Computed values

formula	space group	case	functional	remark	log10 of the vacancy-to-host-atom ratio at which half of the argon is trapped at 100 °C	log10 of the vacancy-to-host-atom ratio at which half of the argon is trapped at 400 °C	log10 of the vacancy-to-host-atom ratio at which half of the argon is trapped at 800 °C
Mo3Al	Pm-3n	Ar trapped at a vacancy of Al	DFT-r2SCAN	not checked against measurements	-85.2	-47.9	-30.6
cubic RhAl (rhodium aluminide)	Pm-3m, cubic	V_Rh–Ar complex	DFT-r2SCAN	not checked against measurements; the small cell strains the interstitial, raising its energy	-83.3	-46.0	-28.8
TaN	P-6m2	Ar trapped at a vacancy of N	PBEsol on rescaled r²SCAN geometries	not checked against measurements; the small cell strains the interstitial, raising its energy; a lower, broken-up form of the interstitial isn't counted	-104.9	-57.9	-36.2
tetragonal IrO₂ (iridium oxide)	P4₂/mnm, tetragonal	V_O–Ar complex	RPBE on rescaled r²SCAN geometries	not checked against measurements	-53.2	-29.8	-19.0
tetragonal TiAlN₂	I4₁/amd, tetragonal	V_Al–Ar complex	r²SCAN+rVV10 on rescaled r²SCAN geometries	not checked against measurements; the small cell strains the interstitial, raising its energy; the lone vacancy reconstructs, with one Ti atom moved from its own site to a site of Al	-74.4	-41.2	-25.8